r²SCAN+rVV10 gives a-Ta2O5-TiO2 (40 mol% TiO2, balance Ta2O5) (remark: a learned potential made the glass) a mass per unit volume of 6.880 g/cm^3, a Young's modulus (Y) of 97.4 GPa, an average cation coordination of 5.60, a mean bond length of 1.949 angstrom and an E_form of -3.09 eV per atom.

r²SCAN with HSE06's shift predicts that a-Te40Ge35S25 (remark: a learned potential made the glass) has a refractive index (1550 nm) of 3.577.

r²SCAN+rVV10 predicts that amorphous In2O3/Ga2O3-doped SnO2 (9.2 mol% In2O3 and 6.4 mol% Ga2O3) (remark: a learned potential made the glass) has a mass per unit volume of 6.449 g/cm^3, a Young's modulus (Y) of 121 GPa, an average cation coordination of 5.69, a mean bond length of 2.065 angstrom and an E_form of -1.77 eV per atom.

r²SCAN+rVV10 gives a-TiO2-Ta2O5-HfO2-SiO2 (23.3 mol% HfO2, 16.3 mol% Ta2O5 and 11.6 mol% SiO2, balance TiO2) (remark: a learned potential made the glass) a mass per unit volume of 6.070 g/cm^3, a Young's modulus (Y) of 106 GPa, an average cation coordination of 5.54, a mean bond length of 1.957 angstrom and an E_form of -3.25 eV per atom.

r2SCAN predicts that a-Zr0.82Si0.18O2 (remark: a learned potential made the glass) has a static dielectric constant of 18.6.

r2SCAN gives a-HfO2-Ta2O5-SiO2-Al2O3 (12.9 mol% SiO2, 11.8 mol% Ta2O5 and 5.9 mol% Al2O3, balance HfO2) (remark: a learned potential made the glass) a static dielectric constant of 16.6.

r2SCAN predicts that Mo73La27 amorphous alloy (remark: a learned potential made the glass) has a mass per unit volume of 8.274 g/cm^3, a mean coordination of 12.3, a mean bond length of 3.111 angstrom and an E_form of 0.388 eV per atom.

r²SCAN with HSE06's shift gives a-As46S40Ge14 (remark: a learned potential made the glass) a refractive index (1550 nm) of 2.779.

r²SCAN with HSE06's shift predicts that amorphous La51Ta28Ti21 oxide (remark: a learned potential made the glass) has a theoretical Tauc gap energy E_T of 4.75 eV and a refractive index (633 nm) of 2.103.

r²SCAN+rVV10 gives a-SiO2-Al2O3-Li2O-BaO (18.8 mol% Al2O3, 11 mol% Li2O and 9.1 mol% BaO, balance SiO2) (remark: a learned potential made the glass) a mass per unit volume of 2.840 g/cm^3, a Young's modulus (Y) of 74.9 GPa, an average cation coordination of 4.32, a mean bond length of 1.886 angstrom and an E_form of -3.02 eV per atom.

r²SCAN with HSE06's shift predicts that a-Se72Ge17Te11 (remark: a learned potential made the glass) has a refractive index (1550 nm) of 2.689.

r2SCAN predicts that amorphous In2O3/Al2O3-doped SnO2 (13.3 mol% In2O3 and 7.9 mol% Al2O3) (remark: a learned potential made the glass) has a static dielectric constant of 14.2.

r2SCAN gives a-HfOxNy (N/(N+O) = 0.44) (remark: a learned potential made the glass) a static dielectric constant of 24.4.

r²SCAN with HSE06's shift predicts that a-Si0.49Ca0.29Al0.22OxNy (N/(N+O) = 0.33) (remark: a learned potential made the glass) has a theoretical Tauc gap energy E_T of 5.26 eV and a refractive index (633 nm) of 1.762.

r2SCAN predicts that a-In2O3-SnO2-SiO2 (23.8 mol% SnO2 and 17.5 mol% SiO2, balance In2O3) (remark: a learned potential made the glass) has a static dielectric constant of 15.0.

r²SCAN+rVV10 predicts that a-Zr0.47Al0.32Hf0.21OxNy (N/(N+O) = 0.17) (remark: a learned potential made the glass) has a mass per unit volume of 5.921 g/cm^3, a Young's modulus (Y) of 146 GPa, an average cation coordination of 5.71, a mean bond length of 2.059 angstrom and an E_form of -3.16 eV per atom.

r²SCAN with HSE06's shift predicts that a-Se75Te14As11 (remark: a learned potential made the glass; this method failed a lab check: Tauc gap, between like materials) has a theoretical Tauc gap energy E_T of 1.10 eV.

r²SCAN with HSE06's shift gives a-TiO2-La2O3-GeO2 (27.6 mol% GeO2 and 14.9 mol% La2O3, balance TiO2) (remark: a learned potential made the glass) a theoretical Tauc gap energy E_T of 4.38 eV and a refractive index (633 nm) of 2.094.

r2SCAN gives a-Hf0.85La0.15OxNy (N/(N+O) = 0.19) (remark: a learned potential made the glass) a static dielectric constant of 20.2.

r²SCAN+rVV10 gives a-In0.71Sn0.29O1.645 (remark: a learned potential made the glass) a mass per unit volume of 6.826 g/cm^3, a Young's modulus (Y) of 121 GPa, an average cation coordination of 5.78, a mean bond length of 2.142 angstrom and an E_form of -1.78 eV per atom.

r²SCAN with HSE06's shift gives amorphous ZrO2/Ta2O5-doped HfO2 (12.6 mol% ZrO2 and 5.3 mol% Ta2O5) (remark: a learned potential made the glass) a theoretical Tauc gap energy E_T of 5.10 eV and a refractive index (633 nm) of 2.112.

r²SCAN with HSE06's shift gives a-Ge50Te45Ag5 (remark: a learned potential made the glass) a refractive index (1550 nm) of 4.885.

r2SCAN predicts that amorphous Hf51Al20Y15La14 oxide (remark: a learned potential made the glass) has a static dielectric constant of 17.8.

r²SCAN+rVV10 gives a-Hf0.85Zr0.15O2 (remark: a learned potential made the glass) a mass per unit volume of 8.952 g/cm^3, a Young's modulus (Y) of 156 GPa, an average cation coordination of 6.56, a mean bond length of 2.114 angstrom and an E_form of -3.72 eV per atom.